First-principles data

HSE gives interstitial W in monoclinic HfO2 (space group P21/c) (charge -3, spin 1/2, about C1 symmetry, nucleus: O with 4 Hf at 2.18 to 2.29 Å and 1 W at 2.23 Å, 2.23 Å from the atom with the most spin) (remark: this charge is never the stable one) a principal ¹⁷O hyperfine value (smallest in size) of -37.6 MHz, a principal ¹⁷O hyperfine value (middle in size) of -38.3 MHz, a principal ¹⁷O hyperfine value (largest in size) of -48.6 MHz and a core-polarization part of the isotropic ¹⁷O hyperfine coupling of 2.22 MHz.
HSE gives a B–As defect pair (B_Si–As_Si) in α-quartz SiO2 (charge +1, spin 1/2, about C1 symmetry, nucleus: O with 1 B at 1.45 Å and 1 Si at 1.65 Å, 2.2 Å from the atom with the most spin) (remark: HSE06, which gave the structure, may spread the hole too far) a principal ¹⁷O hyperfine value (smallest in size) of 33.1 MHz, a principal ¹⁷O hyperfine value (middle in size) of 33.6 MHz, a principal ¹⁷O hyperfine value (largest in size) of -159 MHz and a core-polarization part of the isotropic ¹⁷O hyperfine coupling of 53.7 MHz.
HSE gives a H–Mg defect pair (H_i–Mg_Al) in α-Al2O3 (charge +1, spin 1/2, about C1 symmetry, nucleus: O with 3 Al at 1.88 to 1.99 Å, with the most spin) (remark: this charge is never the stable one) a principal ¹⁷O hyperfine value (smallest in size) of 68.5 MHz, a principal ¹⁷O hyperfine value (middle in size) of 68.6 MHz, a principal ¹⁷O hyperfine value (largest in size) of -297 MHz and a core-polarization part of the isotropic ¹⁷O hyperfine coupling of 102 MHz.